Formula; Symmetry; Case; Functional; Remark; Result
TiCu3; Pm-3m, No. 221; at the lattice parameters of TiPd3; PBEsol+DMFT; -; "largest long-lived d-shell local moment in the paramagnetic state 0.969 μB; max. instantaneous d moment 1.849 μB; quasiparticle mass enhancement 1/Z 1.590"
Rb2NiBr5; I4mm, No. 107; -; PBE0-1/3; -; maximum site-projected spin moment 1.332 μB
In2NP; P3m1, No. 156; P3m1 configuration, 38% heteroatomic pairs; PET-OMat-S (machine-learned potential); -; mean atomic volume 21 A^3/atom
Hg3Zn3Se4Te2; Cm, No. 8; (100) plane strained biaxially by -0.8%; DFT-PBEsol; -; mean atomic volume 27 A^3/atom
GaGeTe3; P21/m; -; DFT-PBEsol; -; mean density of states in a window of roughly ±0.2 eV centred on EF 0.404 states/eV per atom
fluorite-type SnO2; Fm-3m; -; MS-B86bl; -; total energy with respect to the Pbcn structure 241.0 meV/atom
HfV3Co4Si4; Pm, No. 6; -; M11-L; -; mean density of states in a window of roughly ±0.4 eV centred on EF 0.569 states/eV per atom
sodium aurate; Cmcm, No. 63; uniaxially strained by +2% along [010]; AM05; -; calculated min. direct gap 1.367 eV
Zr2AgGa3; R-3m; -; DFT-r2SCAN; -; mean atomic volume 17 A^3/atom
NbTi3P2; I4mm, No. 107; -; DFT-PBEsol; without LO-TO splitting; highest optical phonon frequency at Γ 410 cm⁻¹
C10H8As3O6Nb; C2, No. 5; -; HSE06+D3; -; mean atomic volume 14 A^3/atom
CrAsSiO; Pmmn; spins up-down-up-down; MS0; doubtful: the cell may not be fully relaxed; "mean density of states in a window of roughly ±0.4 eV centred on EF 0.269 states/eV per atom; maximum site-projected spin moment 3.576 μB"